Formula & Symmetry & Theory & Computed band gap [eV] \\
\hline
PBr₂ & P1̄, #2 & PBE0 & 3.7 \\